First-principles data

According to r2SCAN, Ba2In2O5 [P21/c] has a net magnetic moment μ of 0.00 Bohr magnetons per atom.